Simulation summary

crystal	space group	theory	electronic DOS in a window of about ±0.2 eV centered on the Fermi energy [states/eV per atom]	spin polarisation of the electronic states near the Fermi level [%]	largest single-site spin moment (m_max) [μB]
WRuNi2Ge2	P4mm	GGA-PBEsol	0.980	-17.89	0.400